Within r²SCAN ΔSCF on r²SCAN+rVV10 geometries, a C atom (in C8H25HfN4; bonded to 3 H and N; C-N 1.48 Å; one of 2 alike) of reacted Hf(NMe2)4 (turned into C8H25HfN4 (with H from the slab, on O)) on β-Si₃N₄(0001) surface with 6.0 OH and 6.0 NH groups per nm² (surface coverage 0.67 nm⁻²) (remark: not checked against measurements; the surface is metastable, as it has a lower form; other products may be lower) is found to have a core-level shift of C 1s, referenced to C bonded to 3 H and N in isolated Hf(NMe2)4, mean of 8 such atoms of 0.51 eV, an initial-state contribution to the C 1s core-level binding-energy shift relative to C bonded to 3 H and N in gaseous Hf(NMe2)4, averaged over 8 such atoms of 1.31 eV and a final-state relaxation contribution to the C 1s BE shift with respect to C bonded to 3 H and N in the gas-phase tetrakis(dimethylamido)hafnium molecule, averaged over 8 such atoms of -0.80 eV.
the reaction Ir(MeCp)(cod)* → Ir(cod)* + (MeCp)* on Ir(211) precovered with 7.7 NH per nm² (1.82 nm² cell, cod: 1,5-cyclooctadiene) was studied in RPBE//rev-vdW-DF2 (remark: the reactant is unbound in this method, so this means little), where its reaction barrier measured from the adsorbed reactant equals 3.60 eV.
Within rev-vdW-DF2, Si₃H₈ adsorbed at Ni/Si-terminated NiSi(111) with 1.9 nm⁻² of pre-adsorbed Me-amd (1.54 nm² cell, Me-amd: N,N'-dimethylacetamidinate) (remark: the layer rearranges into a higher form than its reference, and a lower one may exist; an adsorbed state may be short-lived; it may split as it lands; the search may have missed a lower arrangement of the layer) is found to have a longest Si–H bond in the adsorbed species of 1.51 Å and a max. Si-Si bond length (adsorbate) of 2.36 Å.
An Au_{Os} center in Os (No. 194) was studied in optB86b-vdW on r²SCAN geometries (remark: not checked against measurements), where its solution energy of Au relative to bulk Au equals 2.06 eV.
the antipolar Pbca phase of HfO₂ with Ga and V substituted on 9.38% and 9.38% of the cation sites, respectively (cell and ions relaxed to zero stress, single Hf₂₆Ga₃V₃O₆₄ SQS cell) was studied in r²SCAN (remark: not checked against measurements), where its shortest edge length of the pseudo-cubic unit cell equals 4.958 Å, its intermediate pseudocubic lattice constant equals 5.031 Å and its pseudocubic long-axis length equals 5.192 Å.
A Cl atom (in Cl4Mo; bonded to Mo, and to 2 Ti of the surface) of the adsorbed product of the step MoCl5 → MoCl4* + Cl* on bare Ti(0001) (coverage 0.84 per nm²) was studied in RPBE ΔSCF on r²SCAN+rVV10 geometries (remark: not checked against measurements; the product may have lower forms), where its Cl 2p3/2 binding energy shift relative to Cl bonded to H in gas-phase HCl (work function of the adsorbate-free surface added) equals -3.36 eV.
Within r²SCAN, an O atom (bonded to 4 In; 2.47 Å from the defect) at interstitial H (charge +1; as a hydroxyl; nearest metals Zn at 2.2 Å, In at 2.6 Å, In at 2.7 Å, In at 2.7 Å and In at 2.9 Å) in amorphous In-Zn oxide (In:Zn = 1:1) (remark: not checked against measurements; a learned potential made the glass; without the cell's charged background, about 0.2 eV higher per unit of positive charge; with the core hole its sign may differ) is found to have an initial-state chemical shift of the O 1s binding energy from its mean in the defect-free film of 0.27 eV and an O 1s binding energy shift without final-state effects, relative to the same atom in the absence of the defect of -0.05 eV.
Vacancy-mediated Y diffusion in PtAl₂ (No. 225) (on the Al sublattice, in a pair with one Al vacancy) was studied in optB86b-vdW on r²SCAN geometries (remark: not checked against measurements; activation energies built on it missed their lab check), where its migration barrier in all three dimensions equals 1.02 eV and its maximum saddle-point energy of the dopant-moving jumps, with the lowest dopant–vacancy pair as zero equals 0.05 eV.
Within harmonic transition-state theory on RPBE//rev-vdW-DF2, the surface reaction HCOOH(ads) + Br(ads) → HCOO(ads) + HBr(ads) on W(110) is found to have a log10 of the forward rate constant in s⁻¹ at 200 °C, per site at unit coverages of 0.2, a log10 of the forward rate constant in s⁻¹ at 300 °C, per site at unit coverages of 2.6, a log10 of the forward rate constant in s⁻¹ at 400 °C, per site at unit coverages of 4.3 and a log10 of the reverse rate constant in s⁻¹ at 300 °C, per site at unit coverages of 12.2.
An isolated 0.76 nm thick (111) slab of CoSi (No. 198) (asymmetric 12-layer slab, Co-terminated top cut 0.71 Å above the underlying Si layer, ordered H adlayer of 3 atoms nm⁻² on top) was studied in PBEsol on rescaled r²SCAN geometries (remark: this method missed its lab check on elements' work functions), where its average work function of the top and bottom surfaces equals 4.85 eV.
iridium interstitial in amorphous La₂O₃ (q = 0, ensemble mean over amorphous models, lowest-energy site in each) was studied in r²SCAN (remark: this method missed its lab check; a learned potential made the glass; charge or spin leaves the guest in some cells), where its nearest-neighbor distance of Ir equals 1.98 Å.
An Os_{In} center in InP (most favourable atomic arrangement for each defect charge) was studied in r²SCAN, where its (0/+) CTL above the VBM equals 0.87 eV, its pressure coefficient of the energy separation from the VBM up to the (+1/0) level equals -9 meV/GPa and its pressure coefficient of the depth of the (+1/0) charge transition level below the conduction band edge equals 94 meV/GPa.
The etch step COF2(g) → COF (on 1 Al and 1 O) + F (on 1 Al), with the surface's O-Al parted (COF2 breaking its C-F bond) on bare amorphous Al2O3 (1.11 nm² cell) was studied in r²SCAN+rVV10 (remark: one patch of a glass that a learned potential made; the saddle covers only a later part of the step), where its ZPE(TS) − ZPE(separated reactants) equals 0.04 eV.
A Co_{In} center in InAl₃P₄ (No. 215) (ordered alloy) was studied in r²SCAN with HSE06 band edges (remark: less sure for a partly filled d or f shell; the host's gap may be too narrow; this method missed its lab check), where its (0/+) CTL above the VBM equals 0.39 eV, its donor ionization energy (0/+) equals 2.02 eV, its acceptor ionization energy (-/0) equals 0.67 eV and its (-/0) CTL below the CBM equals 1.73 eV.
Within r²SCAN+rVV10, wurtzite AlN alloyed with Ga and Lu at 16.7% and 16.7% of the cation sites, respectively (no applied stress, one quasirandom Al₃₂Ga₈Lu₈N₄₈ supercell, single-domain homogeneous reversal by way of the h-BN-type structure) is found to have a mean distance moved by the anions relative to the cations of 1.172 Å and a Z* of an anion averaged over its travel of -2.99 e.
Within r²SCAN+rVV10, a t-HfO₂ (101) slab in vacuum (P42/nmc, 6 cation layers) (indexed on a 3.6 × 3.6 × 5.2 Å cell, with 2 H2O taken up on each face, doped with 2 Gd for Hf and 1 O vacancy per 45 Å² cell, dopants in the outermost cation layer at the face with the lower vacuum level before doping) (remark: not checked against measurements; includes the doped film's leaving its phase; sensitive to the arrangement of H; the k-mesh can miss a band edge; 4f levels left out) is found to have an IP (face with the higher vacuum level prior to doping) of 6.92 eV, an ionisation potential at the surface with the lower vacuum level before doping of 3.66 eV, an EA on the side with the higher vacuum level before dopant incorporation of 4.20 eV, an EA on the side with the lower vacuum level before dopant incorporation of 0.94 eV and a calculated electronic band gap (counting any surface states) of 2.72 eV.
Within rev-vdW-DF2//r²SCAN+rVV10, the reaction O-Ni(iPr-amd)* + H2S → O-Ni(SH)* + HiPr-amd (co-reactant's ligand exchange; following O-H* + Ni(iPr-amd)2 → O-Ni(iPr-amd)* + HiPr-amd; the grafted Ni is bonded to one O and one OH of the surface; iPr-amd = N,N'-diisopropylacetamidinato) on hydroxylated (101) surface of α-cristobalite SiO₂, 4.9 OH nm⁻², all single silanols (1.63 nm² supercell) (remark: r2SCAN+rVV10 missed its lab check on barriers; a lower path may exist; a spin crossing wasn't calculated; the reference surface isn't in its lowest form; the reference surface relaxed to a lower form) is found to have an activation barrier from the adsorbed state of 0.91 eV, a transition state energy with respect to the isolated reactants of 0.19 eV, a reverse activation energy from the adsorbed products of 0.95 eV and an E_a,overall incl. desorption (largest energy increase from any state to a later one) of 1.43 eV.
A Ga atom (bonded to 4 O; to 5 O without the defect; 2.56 Å from the defect) at an O vacancy (charge +2; the missing O was bonded to 2 Ga and 2 Zn; nearest metals Ga at 2.2 Å, Zn at 2.4 Å, Zn at 2.5 Å, Ga at 2.6 Å and Ga at 3.2 Å) in amorphous Ga-Zn-O with Ga:Zn = 1:1 was studied in LAK on r²SCAN geometries (remark: such values missed their lab check; a learned potential made the glass), where its NQCC C_Q for Ga-71 equals 15.6 MHz.
A Ga atom (bonded to 6 O at 1.93 to 2.16 Å) in amorphous In-Ga oxide (In:Ga = 3:1) (defect-free, quenched sample 8) was studied in r²SCAN with semicore states (remark: such values missed their lab check; a learned potential made the glass), where its NQCC C_Q for Ga-71 equals 21.2 MHz.
S on Si's site in diamond cubic Si (Fd-3m) (charge +1, spin 1/2, about Td symmetry, nucleus: Si with 4 Si at 2.36 to 2.37 Å, 5.87 Å from the atom with the most spin, mean of 12 alike) was studied in r²SCAN on HSE06 geometries, where its Voronoi spin population of the atom equals 0.006 electrons.
Within HSE, Pca2₁ Hf₀.₅Zr₀.₅O₂ with 12.5% Ta on cation sites and 6.25% N on anion sites (stress-free, one Hf₁₄Zr₁₄Ta₄O₆₀N₄ SQS, monodomain, 1 = long axis, 3 = polarization direction with fluorite as the nonpolar reference) (remark: not checked against measurements) is found to have a d33 of -0.9 pm/V, a d31 of -5.2 pm/V, a d32 of -2.0 pm/V, a d15 of -4.8 pm/V, a d24 of 6.8 pm/V and a d33,f with in-plane substrate clamping, along c of -2.87 pm/V.
Within r²SCAN, vacancy-mediated Ta diffusion in NbAl₃ (No. 139) (on the Al sublattice, in a pair with one Al vacancy) (remark: this method missed its lab check; an upper bound) is found to have an activation energy of diffusion at a fixed vacancy concentration of 0.98 eV.
The Cd_{Ga}-Mn_{Ga} complex in GaN (charge +1, spin 1, about Cs symmetry, nucleus: Cd with 4 N at 2.15 to 2.28 Å, part of the defect, 3.24 Å from the atom with the most spin) was studied in HSE, where its Voronoi spin population of the atom equals 0.004 electrons, its site-projected net spin of s character (PAW sphere) equals 0.003 electrons, its l = 1 component of the spin population in the atom's PAW sphere equals 0.003 electrons and its d-orbital spin population in the atom's PAW sphere equals -0.001 electrons.
one CH₄ molecule on an unsupported monolayer of h-BN perforated by an 16-atom pore with the four-ring pyrene geometry and 10 singly H-capped rim atoms (inequivalent top and bottom sides of the relaxed defect, top assigned to one of them by convention) was studied in RPBE-D3(0) on r²SCAN+rVV10 geometries (remark: r2SCAN+rVV10 missed its lab check on the few such cases measured; the top lies outside the opening, and another way may avoid it; partly strain, at r2SCAN+rVV10's lattice constant; only a gas that has settled in a well meets a barrier), where its E_TS − E_sheet − E_gas for permeation equals -0.169 eV.